First-principles data

Formula  Case  Theory  Remark  Result
gas-phase ion-pair formation e⁻ + Ir(OMe)2 → Ir(OMe)⁻ + OCH3⁺ (rearranged) + e⁻  -  PBE0-D3(BJ)//ωB97X-D3(BJ)  not checked against measurements; a ground state's spin is unsure  reaction threshold energy from thermochemistry at 0 K 9.56 eV
cyclo[C(C)CCCHCHCH] adsorbed on Ru(10-15)  -  rev-vdW-DF2  this method missed its lab check  formation energy with CH4(g) and H2(g) as reference states 6.57 eV
AlBr2I adsorbate on Al3Ti(110), Al-terminated  -  RPBE//rev-vdW-DF2  the same calculation in rev-vdW-DF2 missed its lab check  surface binding energy of the adsorbate, E_b (negative if bound) -1.31 eV; energy of formation from Al(s), HBr(g), HI(g) and H2(g) -4.14 eV
HfAl2O5 in the amorphous state  reaction Al-O + HF → Al-F + H-O of one molecule with one Al-O bond, at a typical 1.84 Å bond making Al–O–Al angles of 98° and 105°, target Al bonded to 6 O, leaving O to 3 Al  r²SCAN+rVV10  this method missed its lab check on reaction energies; a learned potential made the glass; other bonds change too; the search is unsure in glasses with a metal; the molecule splits at another bond first; the attacked bond doesn't fully break  Gibbs free energy of reaction at 25 °C with each gas at 1 bar 0.23 eV; Gibbs free energy of reaction at 400 °C with each gas at 1 bar 0.83 eV; Gibbs free energy of reaction at 900 °C with each gas at 1 bar 1.61 eV
4H-SiC  boron–fluorine complex (B_Si–F_i), 4H, q = 0, Cs symmetry  r2SCAN meta-GGA  the structure may be metastable in r2SCAN  length of the defect's F-C bond 1.484 Å; length of the defect's B-F bond 1.522 Å; total spin magnetic moment 0 μB
Y-substituted wurtzite GaN (25% cation-site substitution)  zero stress, single Ga36Y12N48 SQS, lowest-energy unconstrained switching path found, 48 f.u. reversed  HSE06 on r²SCAN+rVV10 geometries  not checked against measurements  polarization switching barrier 76.6 meV per formula unit
Si at the fcc Cu Σ5 (310)[001] symmetric tilt GB  replacing Cu at the most compressed boundary site, coverage of one solute atom per 0.81 nm²  r2SCAN meta-GGA  this method missed its lab check  ΔE_seg (bulk Cu substitutional reference, negative = exothermic segregation) -0.35 eV
formation of cyclo[C(CHCH)CCHCHCHCH]* and H* from cyclo[C(CHCH)CHCHCHCHCH]* on the Mo(321) facet  -  RPBE//rev-vdW-DF2  not checked against measurements  energy change of the surface reaction, each species adsorbed on its own 0.13 eV
bare TiN(100)  MoCl5 adsorbed on a full inhibitor layer of 1,2,4-triazole (bound by triazole → C2H2N3* + ½ H2; 5.6 per nm²), less one molecule per cell,, 1.78 nm² cell  r²SCAN+rVV10  not checked against measurements  molecular E_ads, negative for exothermic adsorption -1.52 eV
rutile SnO2  interstitial molybdenum atom (Mo_i)  r2SCAN meta-GGA  the spin is unsure; a lower state may be missing; the guest may have taken a host atom's site  number of unpaired spins in charge state +6 0.0; number of unpaired spins in charge state +5 1; number of unpaired spins in charge state +4 2; on-site magnetic moment of Mo in the +5 charge state, integrated over the PAW sphere 0.82 μB; on-site magnetic moment of Mo in the +4 charge state, integrated over the PAW sphere 1.59 μB
reaction of adsorbed MoI2 with adsorbed H to form adsorbed MoI and adsorbed HI on the Si-terminated (112) surface of MoSi2 in the tetragonal structure  -  r²SCAN+rVV10//rev-vdW-DF2  the same calculation in rev-vdW-DF2 missed its lab check; the saddle has no imaginary mode on a rigid slab  E_TS − E_IS, with the reactants adsorbed separately as the initial state 2.20 eV
bare (110) face of tungsten  reaction CH3O3S* → CH3O2S* + O* at a full inhibitor layer of methanesulfonic acid (bound by MeSO3H → CH3SO3* + ½ H2; 6.1 per nm²), 1.48 nm² surface unit cell  transition-state theory on rev-vdW-DF2//r²SCAN+rVV10  r2SCAN+rVV10 missed its lab check on layers' densities and losses; the products may lie far above their lowest places  log10 of the reverse rate constant in s⁻¹ at 250 °C -7.0
3-atom Au cluster on hydroxylated α-Al2O3(0001), with 15.3 bridging OH per nm²  unreacted on the surface  rev-vdW-DF2  the same calculation in r2SCAN+rVV10 missed its lab check; may include a change of the surface itself; the flat form isn't level  energy of the heaped or upright form less the flat-lying form -0.51 eV
near-interface Si dangling bond with three Si back-bonds at Al2O3/Si(001)  0.5 Å into the Si from interface 2, the lower (001) face of Si against Al2O3, total charge 0, reaction: Si• + H2 → Si-H + H  r²SCAN + transition-state theory with a kT/h prefactor  one path at one site in one model; the released atom ends up bonded, not free; the same calculation in HSE06 missed its lab check  log₁₀ of the forward reaction rate (s⁻¹) including zero-point energy at 125 °C 2.4; log₁₀ of the forward reaction rate (s⁻¹) including zero-point energy at 400 °C 6.9; zero-point-corrected log10 of the reverse reaction rate in s⁻¹ at 125 °C 3.2; zero-point-corrected log10 of the reverse reaction rate in s⁻¹ at 400 °C 7.4
SbH + Br channel of gas-phase SbHBr dissociation  -  B2GP-PLYP-D3(BJ)//ωB97X-D3(BJ)  not checked against measurements  BDE(0 K) 2.61 eV
a-In–Ga–Zn–O with cation ratio In:Ga:Zn = 1:3:2  O atom (neighbours Ga at 1.84 Å (which has 3 O), Ga at 1.92 Å (5 O), Zn at 2.12 Å (4 O), In at 2.58 Å (6 O); 3.24 Å from the defect) at an O vacancy (charge +1; the missing O was bonded to 2 Ga and 1 Zn; nearest metals Ga at 1.9 Å, Ga at 1.9 Å, Zn at 2.8 Å, Ga at 3.2 Å and Ga at 3.3 Å)  r2SCAN meta-GGA  not checked against measurements; a learned potential made the glass; this form is never the stable one in HSE06  A_iso(¹⁷O) -23.6 MHz; smallest-magnitude principal value of the ¹⁷O hyperfine tensor -6.4 MHz; intermediate-magnitude principal value of the ¹⁷O hyperfine tensor -6.7 MHz; principal value of A(¹⁷O) with the largest magnitude -57.5 MHz